Calculated properties

At the RPBE//rev-vdW-DF2 level, the reaction Ir(hfac)(CO)2(g) → Ir(s) + 15/4 C(s) + 5/4 CF4(g) + 2 CO2(g) + HF(g) (hfac: hexafluoroacetylacetonate) (remark: this method missed its lab check, putting depositions too far uphill) shows an electronic reaction energy of -3.02 eV, a reaction free energy with each gas at 1 bar (200 °C) of -5.12 eV, a reaction free energy with each gas at 1 bar (300 °C) of -5.53 eV and a reaction free energy with each gas at 1 bar (400 °C) of -5.93 eV. At the RPBE//rev-vdW-DF2 level, the reaction Pt(acac)2(g) + 3/4 CH3CH2OH(g) → Pt(s) + 7/4 Hacac(g) + 3/4 CH3CHO(g) + 3/8 C2H4(g) + 1/2 CO(g) (Hacac: acetylacetone (enol), acac: acetylacetonate) (remark: this method missed its lab check, putting depositions too far uphill) shows an electronic reaction energy of -0.21 eV, a reaction free energy with each gas at 1 bar (200 °C) of -1.79 eV, a reaction free energy with each gas at 1 bar (300 °C) of -2.07 eV and a reaction free energy with each gas at 1 bar (400 °C) of -2.35 eV. At the RPBE//rev-vdW-DF2 level, the reaction 1/2 [Cu(iPr-amd)]2(g) + 2 Al(CH3)3(g) → CuAl(s) + Al(iPr-amd)(CH3)2(g) + 1/2 CH2CCH2(g) + 5/2 CH4(g) (iPr-amd: N,N'-diisopropylacetamidinate) (remark: this method missed its lab check, putting depositions too far uphill) shows an electronic reaction energy of -2.70 eV, a reaction free energy with each gas at 1 bar (200 °C) of -3.21 eV, a reaction free energy with each gas at 1 bar (300 °C) of -3.31 eV and a reaction free energy with each gas at 1 bar (400 °C) of -3.41 eV. At the rev-vdW-DF2 level, the reaction Ti(C6H6)2(g) + 2 SiH4(g) → TiSi2(s) + C6H6(g) + 3 C2H4(g) + H2(g) (remark: this method missed its lab check, putting depositions too far uphill) shows an electronic reaction energy of -1.26 eV, a reaction free energy with each gas at 1 bar (200 °C) of -2.41 eV, a reaction free energy with each gas at 1 bar (300 °C) of -2.71 eV and a reaction free energy with each gas at 1 bar (400 °C) of -3.01 eV. At the optB88-vdW//rev-vdW-DF2 level, the reaction 4 Pt(s) + Si2H6(g) → 2 Pt2Si(s) + 3 H2(g) (remark: not checked against measurements) shows an electronic reaction energy of -4.35 eV, a reaction free energy with each gas at 1 bar (200 °C) of -5.31 eV, a reaction free energy with each gas at 1 bar (300 °C) of -5.49 eV and a reaction free energy with each gas at 1 bar (400 °C) of -5.67 eV. At the optB88-vdW//rev-vdW-DF2 level, the reaction WH2Cp2(g) + 20 N2O(g) → W(s) + 10 CO2(g) + 6 H2(g) + 20 N2(g) (remark: this method missed its lab check, putting depositions too far uphill) shows an electronic reaction energy of -48.37 eV, a reaction free energy with each gas at 1 bar (200 °C) of -60.21 eV, a reaction free energy with each gas at 1 bar (300 °C) of -62.31 eV and a reaction free energy with each gas at 1 bar (400 °C) of -64.46 eV. According to RPBE//rev-vdW-DF2, the reaction Ni(CH2CHCH2)2(g) + 4 SiH3N(CH3)2(g) → NiSi2(s) + 2 SiH3CH2CHCH2(g) + 4 HN(CH3)2(g) + H2(g) (remark: this method missed its lab check, putting depositions too far uphill) has an electronic reaction energy of -1.73 eV, a reaction free energy with each gas at 1 bar (200 °C) of -2.72 eV, a reaction free energy with each gas at 1 bar (300 °C) of -2.98 eV and a reaction free energy with each gas at 1 bar (400 °C) of -3.24 eV. According to r2SCAN+rVV10//rev-vdW-DF2, the reaction MoCp(CO)2(NO)(g) + 11/16 CH3CH2OH(g) → Mo(s) + 7/8 CpH(g) + 1/8 CH2CHCCH(g) + 11/16 CH3CHO(g) + 3/2 CO2(g) + 5/8 HCN(g) + 3/16 N2(g) (remark: this method missed its lab check, putting depositions too far uphill) has an electronic reaction energy of 0.24 eV, a reaction free energy with each gas at 1 bar (200 °C) of -1.46 eV, a reaction free energy with each gas at 1 bar (300 °C) of -1.78 eV and a reaction free energy with each gas at 1 bar (400 °C) of -2.10 eV. According to rev-vdW-DF2, the reaction Ni(CH2CHCH2)2(g) → Ni(s) + 2 C2H2(g) + 2 CH3(g) (remark: this method missed its lab check, putting depositions too far uphill) has an electronic reaction energy of 6.62 eV, a reaction free energy with each gas at 1 bar (200 °C) of 3.91 eV, a reaction free energy with each gas at 1 bar (300 °C) of 3.42 eV and a reaction free energy with each gas at 1 bar (400 °C) of 2.93 eV. According to rev-vdW-DF2, the reaction Ni(iPr-dad)2(g) + 1/2 Si2Cl6(g) + 3/2 H2(g) → NiSi(s) + 2 CH3C(CH2)NH2(g) + 2 CH2CNH(g) + 3 C2H4(g) + 3 HCl(g) (iPr-dad: 1,4-diisopropyl-1,4-diazabutadiene) (remark: this method missed its lab check, putting depositions too far uphill) has an electronic reaction energy of 7.57 eV, a reaction free energy with each gas at 1 bar (200 °C) of 1.09 eV, a reaction free energy with each gas at 1 bar (300 °C) of -0.14 eV and a reaction free energy with each gas at 1 bar (400 °C) of -1.36 eV. At the r2SCAN+rVV10//rev-vdW-DF2 level, the reaction Zr(CH3O)(MeCp)2(CH3)(g) + 2 SiH2Cl2(g) → ZrSi2(s) + MeCpH(g) + cyclo[C(CH2)CHCHCHCH](g) + 1/2 C2H4(g) + HCHO(g) + H2(g) + 4 HCl(g) (MeCpH: 1-methylcyclopentadiene) (remark: this method missed its lab check, putting depositions too far uphill) shows an electronic reaction energy of 8.28 eV, a reaction free energy with each gas at 1 bar (200 °C) of 4.27 eV, a reaction free energy with each gas at 1 bar (300 °C) of 3.54 eV and a reaction free energy with each gas at 1 bar (400 °C) of 2.81 eV. At the r2SCAN+rVV10//rev-vdW-DF2 level, the reaction Hf(CH3)2Cp2(g) + 4 SiH3Cl(g) → HfSi(s) + 2 SiCl2(g) + 6 C2H4(g) + SiH4(g) (remark: this method missed its lab check, putting depositions too far uphill) shows an electronic reaction energy of 4.88 eV, a reaction free energy with each gas at 1 bar (200 °C) of 2.05 eV, a reaction free energy with each gas at 1 bar (300 °C) of 1.40 eV and a reaction free energy with each gas at 1 bar (400 °C) of 0.78 eV. According to r2SCAN+rVV10//rev-vdW-DF2, the reaction 5 MoO2Cl2(g) + 11/2 SiH3CH3(g) → Mo5Si3(s) + 5/2 SiCl4(g) + 11/2 CO(g) + 33/2 H2(g) + 9/4 O2(g) (remark: this method missed its lab check, putting depositions too far uphill) has an electronic reaction energy of 16.10 eV, a reaction free energy with each gas at 1 bar (200 °C) of 5.40 eV, a reaction free energy with each gas at 1 bar (300 °C) of 3.59 eV and a reaction free energy with each gas at 1 bar (400 °C) of 1.74 eV. At the rev-vdW-DF2 level, the reaction Ni(iPr-dad)2(g) + Al(CH3CH(CH2)CH3)3(g) → NiAl(s) + 2 iPr-dad(g) + 3 CH3C(CH2)CH3(g) + 3/2 H2(g) (iPr-dad: 1,4-diisopropyl-1,4-diazabutadiene) (remark: this method missed its lab check, putting depositions too far uphill) shows an electronic reaction energy of 1.59 eV, a reaction free energy with each gas at 1 bar (200 °C) of -2.43 eV, a reaction free energy with each gas at 1 bar (300 °C) of -3.16 eV and a reaction free energy with each gas at 1 bar (400 °C) of -3.89 eV. According to rev-vdW-DF2, the reaction 5 Ta(N(CH3)2)5(g) + 6 NH3(g) → Ta5N6(s) + 25 HCN(g) + 43/2 H2(g) + 25 CH4(g) (remark: this method missed its lab check, putting depositions too far uphill) has an electronic reaction energy of 28.74 eV, a reaction free energy with each gas at 1 bar (200 °C) of -20.55 eV, a reaction free energy with each gas at 1 bar (300 °C) of -29.08 eV and a reaction free energy with each gas at 1 bar (400 °C) of -37.63 eV. At the optB88-vdW//rev-vdW-DF2 level, the reaction Cu(hfac)(cod)(g) + 21/4 N2O(g) → Cu(s) + cod(g) + 5/4 CF4(g) + 7/2 CO2(g) + 1/4 CO(g) + 21/4 N2(g) + HF(g) (cod: 1,5-cyclooctadiene, hfac: hexafluoroacetylacetonate) (remark: this method missed its lab check, putting depositions too far uphill) shows an electronic reaction energy of -13.58 eV, a reaction free energy with each gas at 1 bar (200 °C) of -18.27 eV, a reaction free energy with each gas at 1 bar (300 °C) of -19.16 eV and a reaction free energy with each gas at 1 bar (400 °C) of -20.05 eV. At the RPBE//rev-vdW-DF2 level, the reaction ScCp2Cl(g) + 2 SiH4(g) → ScSi(s) + 2 CpH(g) + SiH3Cl(g) + 3/2 H2(g) (remark: this method missed its lab check, putting depositions too far uphill) shows an electronic reaction energy of 1.55 eV, a reaction free energy with each gas at 1 bar (200 °C) of 0.63 eV, a reaction free energy with each gas at 1 bar (300 °C) of 0.44 eV and a reaction free energy with each gas at 1 bar (400 °C) of 0.24 eV. According to optB88-vdW//rev-vdW-DF2, the reaction Mo((CH3)3CN)2(N(CH3)2)2(g) + 2 SiH4(g) → MoSi2(s) + 2 (CH3)3CNH2(g) + 2 CH3NCH2(g) + 3 H2(g) (remark: this method missed its lab check, putting depositions too far uphill) has an electronic reaction energy of -0.20 eV, a reaction free energy with each gas at 1 bar (200 °C) of -2.73 eV, a reaction free energy with each gas at 1 bar (300 °C) of -3.25 eV and a reaction free energy with each gas at 1 bar (400 °C) of -3.76 eV. At the rev-vdW-DF2 level, the reaction 9 Cu(P(CH3)3)Cp(g) + 15/2 [AlH(CH3)2]2(g) → Cu9Al4(s) + 3 Al(CH3)2Cp(g) + 8 Al(CH3)3(g) + 6 CpH(g) + 9 P(CH3)3(g) + 9/2 H2(g) (remark: this method missed its lab check, putting depositions too far uphill) shows an electronic reaction energy of -2.00 eV, a reaction free energy with each gas at 1 bar (200 °C) of -11.72 eV, a reaction free energy with each gas at 1 bar (300 °C) of -13.61 eV and a reaction free energy with each gas at 1 bar (400 °C) of -15.47 eV. At the optB88-vdW//rev-vdW-DF2 level, the reaction Co(iPr-amd)2(g) + Si2H6(g) → CoSi2(s) + 2 HiPr-amd(g) + 2 H2(g) (HiPr-amd: N,N'-diisopropylacetamidine, iPr-amd: N,N'-diisopropylacetamidinate) (remark: this method missed its lab check, putting depositions too far uphill) shows an electronic reaction energy of -3.23 eV, a reaction free energy with each gas at 1 bar (200 °C) of -4.34 eV, a reaction free energy with each gas at 1 bar (300 °C) of -4.58 eV and a reaction free energy with each gas at 1 bar (400 °C) of -4.83 eV. At the optB88-vdW//rev-vdW-DF2 level, the reaction Rh(hfac)(CO)2(g) + 9/2 H2(g) + 3/2 O2(g) → Rh(s) + CF3CHO(g) + CO2(g) + 3 CO(g) + CH4(g) + H2O(g) + 3 HF(g) (hfac: hexafluoroacetylacetonate) (remark: this method missed its lab check, putting depositions too far uphill) shows an electronic reaction energy of -6.29 eV, a reaction free energy with each gas at 1 bar (200 °C) of -8.55 eV, a reaction free energy with each gas at 1 bar (300 °C) of -9.12 eV and a reaction free energy with each gas at 1 bar (400 °C) of -9.66 eV. At the rev-vdW-DF2 level, the reaction Ir(cod)Cp(g) + 2 chd(g) → Ir(s) + 3 C6H6(g) + 7/2 C2H2(g) + 4 H2(g) (chd: 1,3-cyclohexadiene, cod: 1,5-cyclooctadiene) (remark: this method missed its lab check, putting depositions too far uphill) shows an electronic reaction energy of 7.41 eV, a reaction free energy with each gas at 1 bar (200 °C) of 1.00 eV, a reaction free energy with each gas at 1 bar (300 °C) of -0.10 eV and a reaction free energy with each gas at 1 bar (400 °C) of -1.21 eV. According to RPBE//rev-vdW-DF2, the reaction 6 W(s) + (CH3)2NNH2(g) → 2 W2N(s) + 2 WC(s) + 4 H2(g) (remark: not checked against measurements) has an electronic reaction energy of -0.41 eV, a reaction free energy with each gas at 1 bar (200 °C) of -2.77 eV, a reaction free energy with each gas at 1 bar (300 °C) of -3.07 eV and a reaction free energy with each gas at 1 bar (400 °C) of -3.38 eV. According to rev-vdW-DF2, the reaction Ru(acac)2(CO)2(g) → Ru(s) + 3 C2H4(g) + 6 CO(g) + H2(g) (acac: acetylacetonate) (remark: this method missed its lab check, putting depositions too far uphill) has an electronic reaction energy of 9.16 eV, a reaction free energy with each gas at 1 bar (200 °C) of 1.69 eV, a reaction free energy with each gas at 1 bar (300 °C) of 0.31 eV and a reaction free energy with each gas at 1 bar (400 °C) of -1.05 eV.